Calculated properties

At the r2SCAN+rVV10 level, Ag₂InAlTe₄ (211) (I4̄, #82) shows a γ_surf of 0.51 J/m².
At the r2SCAN+U level, K₂MnO₃ (201) (Cmcm, #63) shows a γ_surf of 0.55 J/m².
According to r2SCAN, Ti₃GeO₈ (101) (C222, #21) has a γ_surf of 0.79 J/m².
According to r2SCAN, Sc₅Se₂ (311̄) (C2/c, #15) has a γ_surf of 1.12 J/m².
At the r2SCAN+U level, double perovskite Ca₂NiWO₆ (113̄) shows a γ_surf of 1.26 J/m².
According to r2SCAN, CaAg₂Te₂ (101̄3) (P3̄m1, #164) has a γ_surf of 0.33 J/m².
At the r2SCAN level, Dy₄CoAl (111) (F4̄3m, #216) shows a γ_surf of 1.19 J/m².
At the r2SCAN level, C1b MnPtSb (331) shows a γ_surf of 1.13 J/m².